Calculated properties

bare GaN(10-10), surface Ga atom (bonded to 3 N, and to Mo of the adsorbate; level with the adsorbate-free surface's top heavy atom) beside intact adsorbed Mo(CO)6, coverage 1.01 per nm²
functional: HSE06 ΔSCF on r2SCAN+rVV10 geometries
remark: its lab check passed, but had no case like this
XPS chemical shift of Ga 2p3/2 from the substrate component: 1.05 eV